{"compound": "pristine copper (111) substrate", "system": "Si atom (bonded to 3 H and N, and to 2 Cu of the surface) of intact adsorbed (di-sec-butylamino)silane, surface coverage 1.14 nm⁻²", "method": "PBEsol ΔSCF on r2SCAN+rVV10 geometries", "remark": "not checked against measurements", "core-level Si 2p3/2 binding-energy shift (relative to Si bonded to 3 H and N in gaseous SiH3(NsBu2), after adding the adsorbate-free surface's work function) [eV]": -0.91}
{"compound": "pristine tantalum (110) substrate", "system": "Si atom (in SiH; bonded to H, and to 4 Ta of the surface) of reacted SiH2I2 (split into SiH (on Ta), H (on Ta) and 2 × I (on Ta)), surface coverage 0.81 nm⁻²", "method": "RPBE ΔSCF on r2SCAN+rVV10 geometries", "remark": "not checked against measurements; other products may be lower", "Si 2p3/2 CLS (reference: Si bonded to 2 H and 2 I in SiH2I2 gas, adsorbate-free surface WF added) [eV]": -4.81}
{"compound": "bare Cu2O(111)", "system": "Si atom (in H8NSi3; bonded to 3 H and N, and to Cu of the surface) of reacted trisilylamine (split into H8NSi3 (on Cu and O) and H (on Cu)), coverage 0.81 per nm²", "method": "HSE06 ΔSCF on r2SCAN+rVV10 geometries", "remark": "not checked against measurements; another termination may be more stable; the surface is metastable, as it has a lower form; other products may be lower", "chemical shift of the silicon 2p3/2 binding energy relative to silicon bound to 3 H and N in SiH3(NSi2H6) vapour [eV]": -0.32}
{"compound": "clean wurtzite ZnO(10-10)", "system": "Si atom (in SiH2; bonded to 2 H, and to 2 O of the surface) of the adsorbed product of the step SiH3* → SiH2* + H* (earlier: SiH3(NiPr2) dissociates at its bond to NiPr2), surface coverage 0.75 nm⁻²", "method": "PBEsol ΔSCF on r2SCAN+rVV10 geometries", "remark": "not checked against measurements; the product may have lower forms", "chemical shift of the silicon 2p3/2 binding energy relative to silicon bound to 3 H and N in SiH3(NiPr2) vapour [eV]": 0.00}
{"compound": "OH-terminated α-cristobalite SiO2(101) bearing 4.9 single Si–OH groups per square nanometer", "system": "Si atom (in C6H18SbSi2Zn; bonded to 3 C and Sb; one of 2 alike) of the adsorbed product of the step O-ZnCl* + Sb(SiMe3)3 → O-Zn(Sb(SiMe3)2)* + SiMe3Cl (earlier: ZnCl2 binds at O-H and loses Cl as HCl), surface coverage 0.61 nm⁻²", "method": "PBEsol ΔSCF on r2SCAN+rVV10 geometries", "remark": "not checked against measurements; the product may have lower forms; less sure, as electrons probably drifted into a level that the hole pulls down", "core-level Si 2p3/2 binding-energy shift (relative to Si bonded to 3 C and Sb in gaseous Sb(SiMe3)3) [eV]": 0.12}
{"compound": "clean (001)-oriented C54 TiSi2 surface", "system": "Si atom (bonded to 3 H and N, and to Ti of the surface) of intact adsorbed SiH3(NiPr2), surface coverage 0.64 nm⁻²", "method": "PBEsol ΔSCF on r2SCAN+rVV10 geometries", "remark": "not checked against measurements; the thin slab distorts; the surface is metastable, as it has a lower form; a bond of the surface opens", "Si 2p3/2 CLS (reference: Si bonded to 3 H and N in SiH3(NiPr2) gas, WF of the adsorbate-free surface added) [eV]": -2.26}
{"compound": "bare Pnma-NiSi(010) (shortest cell edge along b)", "system": "Si atom (bonded to 3 H and N, and to 2 Ni of the surface) of intact adsorbed SiH3(NMe2), surface coverage 0.89 nm⁻²", "method": "r2SCAN ΔSCF on r2SCAN+rVV10 geometries", "remark": "not checked against measurements; the thin slab distorts; the surface is metastable, as it has a lower form", "core-level Si 2p3/2 binding-energy shift (relative to Si bonded to 3 H and N in gaseous SiH3(NMe2), after adding the adsorbate-free surface's work function) [eV]": -0.95, "initial-state part of the Si 2p3/2 shift (relative to Si bonded to 3 H and N in gaseous SiH3(NMe2), after adding the adsorbate-free surface's work function) [eV]": 2.17, "final-state (screening) part of the Si 2p3/2 shift (relative to Si bonded to 3 H and N in gaseous SiH3(NMe2), after adding the adsorbate-free surface's work function) [eV]": -3.12}
{"compound": "bare MgO(100)", "system": "Si atom (in Cl3Si; bonded to 3 Cl, and to O of the surface) of the adsorbed product of the step Si2Cl6 → SiCl3* + SiCl3* (SiCl3 = trichlorosilyl), coverage 0.71 per nm²", "method": "r2SCAN ΔSCF on r2SCAN+rVV10 geometries", "remark": "not checked against measurements; the product may have lower forms", "Si 2p3/2 core-level shift (CLS) from the line of Si with bonds to 3 Cl and to Si in gas-phase Si2Cl6 [eV]": -0.94, "initial-state Si 2p3/2 binding energy shift with respect to Si bound to 3 Cl and another Si in gaseous Si2Cl6 [eV]": -0.32, "ΔBE_final-state(Si 2p3/2) vs. Si bonded to 3 Cl and Si in Si2Cl6(g) [eV]": -0.62}
{"compound": "unpassivated silicon (100) in the p(2×2) tilted-dimer structure", "system": "Si atom (bonded to 2 H and 2 N) of intact adsorbed SiH2(NHtBu)2, surface coverage 0.42 nm⁻²", "method": "r2SCAN ΔSCF on r2SCAN+rVV10 geometries", "remark": "not checked against measurements; at best metastable, as a reacted form is lower", "core-level Si 2p3/2 binding-energy shift (relative to Si bonded to 2 H and 2 N in gaseous SiH2(NHtBu)2) [eV]": 0.20, "initial-state part of the Si 2p3/2 shift (relative to Si bonded to 2 H and 2 N in gaseous SiH2(NHtBu)2) [eV]": 2.03, "final-state (screening) part of the Si 2p3/2 shift (relative to Si bonded to 2 H and 2 N in gaseous SiH2(NHtBu)2) [eV]": -1.83}
{"compound": "hydroxylated m-HfO2(-111) with 2.3 terminal OH, 2.3 bridging OH and 2.3 H2O per nm²", "system": "Si atom (in C4H13N2Si; bonded to H and 2 N, and to O of the surface) of the adsorbed product of the step O-H* + SiH(NMe2)3 → O-SiH(NMe2)2* + HNMe2, surface coverage 0.76 nm⁻²", "method": "PBEsol ΔSCF on r2SCAN+rVV10 geometries", "remark": "not checked against measurements; the product may have lower forms", "Si 2p3/2 BE shift relative to Si bonded to H and 3 N in gaseous SiH(NMe2)3 [eV]": -0.23}
{"compound": "hydroxylated monoclinic ZrO2(-111), with 4.5 bridging OH per nm²", "system": "Si atom (bonded to 4 F, and to 2 O of the surface) of intact adsorbed SiF4, coverage 0.75 per nm²", "method": "r2SCAN ΔSCF on r2SCAN+rVV10 geometries", "remark": "not checked against measurements; a bond of the surface opens", "ΔEB(Si 2p3/2) relative to Si bound to 4 F in SiF4(g) [eV]": -3.91, "Si 2p3/2 XPS shift due to initial-state effects, relative to Si with 4 bonded F neighbors in SiF4 vapor [eV]": -1.60, "final-state effect on the Si 2p3/2 core-electron binding energy shift from Si bonded to 4 F in gaseous SiF4 [eV]": -2.31}
{"compound": "bare Ge(100), with buckled dimers (p(2×2))", "system": "Si atom (in SiH3; bonded to 3 H, and to Ge of the surface) of reacted SiH3Cl (split into SiH3 (on Ge) and Cl (on Ge)), coverage 0.78 per nm²", "method": "PBEsol ΔSCF on r2SCAN+rVV10 geometries", "remark": "not checked against measurements; other products may be lower", "chemical shift of the silicon 2p3/2 binding energy relative to silicon bound to 3 H and Cl in SiH3Cl vapour [eV]": -3.16}